Q: What does DFT (r2SCAN) give for the Li_Cu defect (site 2 of 2) in Cu3 Si1 Te4 in I-42m (site fraction 1/12)?
A: The ΔE_sub is -1.21 eV.

Q: What does hybrid DFT (HSE06) give for the I_Se defect in Cd3 Se1 Te2 in Cc (site fraction 1/6) (remark: doubtful)?
A: The ΔE_sub is 1.40 eV.

Task: estimate the DFT (r2SCAN) result for the Sn_In defect (site 2 of 3) in indium gallium nitride (In5GaN6) in P2 (site fraction 1/10).
Answer: ΔE_sub 0.67 eV

Task: estimate the r2SCAN+SOC result for the Ag_Mg defect in intermetallic BaCaMg in I4mm (site fraction 1/9) (remark: doubtful: it includes the strain energy of another functional's geometry).
Answer: ΔE_sub -0.29 eV